{"formula": "Cs₄Cu₃Ag", "sg": "Pmm2", "case": "(001) in-plane biaxial strain of +2%", "xc": "DFT-PBEsol", "remark": "doubtful", "strain energy Es [meV/atom]": 1.878}
{"formula": "MnPd2In", "sg": "Fm-3m", "case": "+1.5% biaxial strain in the (001) plane", "xc": "SOGGA", "remark": "without LO-TO splitting", "highest optical phonon frequency at Γ [1/cm]": 198}
{"formula": "RbHgAuS2", "sg": "Cmme", "xc": "r²SCAN+SOC", "enthalpy of formation [eV per atom]": -0.63}
{"formula": "RbK₂I₃", "sg": "P-3m1", "xc": "SCAN", "calculated smallest direct gap [eV]": 4.468}
{"formula": "Ba2TlVO6", "sg": "I4/m", "xc": "DFT-PBEsol", "c33 [GPa]": 217.9, "c44 [GPa]": 23.71, "νH": 0.366, "longitudinal acoustic velocity (polycrystalline average) [km s⁻¹]": 5.116, "vt (polycrystal) [km s⁻¹]": 2.355, "Debye characteristic temperature from elastic data [K]": 329.6}
{"formula": "ordered In₀.₇₅Al₀.₂₅As₀.₅Sb₀.₅", "sg": "P3m1", "xc": "PET-OMat-S (machine-learned potential)", "enthalpy of formation [eV per atom]": -0.16}
{"formula": "Ca₂Mg₃La", "sg": "P4/mmm", "xc": "SevenNet-0 (machine-learned potential)", "c44 [GPa]": 15.58, "νH": 0.327, "longitudinal acoustic velocity (polycrystalline average) [km s⁻¹]": 3.943, "vt (polycrystal) [km s⁻¹]": 1.998, "Debye characteristic temperature from elastic data [K]": 211.8}
{"formula": "ordered Cd₀.₅Zn₀.₅Te", "sg": "I-42d", "xc": "DFT-r2SCAN", "calculated density [g/cm3]": 5.670, "average nearest-neighbor distance [Å]": 2.699, "lattice parameter a [Å]": 6.352, "cell length c [Å]": 12.57, "shortest interatomic distance involving Cd [Å]": 2.834}
{"formula": "S (sulfur)", "sg": "P4₂/mnm", "xc": "PBEsol+D3(BJ)", "remark": "doubtful: it relaxed to a cell whose proportions differ from the given one's by over 8%", "electronic density of states near the Fermi level (within about 0.2 eV) [states/eV per atom]": 0.407, "average vF [10⁵ m/s]": 9.053}
{"formula": "Ca₂H₂O₂ClBr", "sg": "P3m1", "xc": "DFT-r2SCAN", "lowest optical phonon frequency at Γ (imaginary shown as negative) [1/cm]": 61.53, "orientationally averaged electronic relative permittivity εr,∞": 2.908, "mean long-wavelength refractive index": 1.705, "refractive index difference ne − no": -0.018}
{"formula": "Si₂CGe", "sg": "P3m1", "case": "(0001) in-plane biaxial strain of +2.4%", "xc": "r²SCAN+SOC", "volume per atom [A^3/atom]": 15.8}
{"formula": "CsRb₂TlCl₄", "sg": "P2/m", "xc": "AK13", "remark": "doubtful", "direction-averaged hole mass mh (harmonic mean) [m₀]": 3.534}
{"formula": "La₂Ag₃Zn", "sg": "Cm", "xc": "DFT-r2SCAN", "enthalpy of formation [eV per atom]": -0.33}
{"formula": "SrRuCoAs₂", "sg": "I-4m2", "xc": "DFT-PBEsol", "remark": "without LO-TO splitting", "highest optical phonon frequency at Γ [1/cm]": 304}
{"formula": "Li2AgAs", "sg": "P63/mmc", "xc": "PET-OMat-S (machine-learned potential)", "volume per atom [A^3/atom]": 17.3}
{"formula": "LiCl₂", "sg": "P-1", "xc": "DFT-r2SCAN", "remark": "doubtful", "volume per atom [A^3/atom]": 23.7}